DFT results

formula & space group & method & result \\
\hline
C6H8Be2F6N4 & C2/c & r2SCAN+rVV10 & electron mass (along b) 2.6 m_e; electron mass (along a) 6.6 m_e; electron mass (normal to the ab plane) 30 m_e \\
Ba5InAl5 & P-6m2 & r²SCAN & mean Bader basin volume (Ba) 31.8 Å³; mean Bader basin volume (In) 61.0 Å³; mean Bader basin volume (Al) 28.7 Å³ \\
ScRh3In2 & P-3m1 & r²SCAN & shear modulus 65.8 GPa; Young's modulus 175 GPa; Poisson ratio 0.33; density 9.86 g/cm³; hydrostatic bulk modulus 167 GPa; universal anisotropy index 0.59 \\
ordered Cu2Cd0.5Zn0.5SnS4 & P-42m & r²SCAN & electron effective mass 0.12 electron masses \\
Ca(BF4)3 & P6_3/m & r²SCAN & plasma frequency 0.15 eV; rms Fermi velocity 0.10 ×10⁵ m/s; resistivity times mean free path 257 ×10⁻¹⁶ Ω m²; lowest plasma frequency 0.07 eV; highest plasma frequency 0.17 eV; resistivity times mean free path along best axis 197 ×10⁻¹⁶ Ω m² \\
CuBSe2 & Pna2_1 & r²SCAN & gap slope with pressure 7.9 meV/GPa; calculated gap slope with log volume -0.76 eV; calculated least direct gap slope with log volume -1.52 eV; hydrostatic bulk modulus 96.3 GPa \\
Cs2MoO2S2 & P2_1/c & r2SCAN+rVV10 & electrons per atom (filled shells, S 3p) 4.8; band centre from the valence band top (filled shells, S 3p) -1.06 eV \\
SrPa2Se6 & P-31m & r2SCAN+rVV10 & volume 32.0 Å³ per atom \\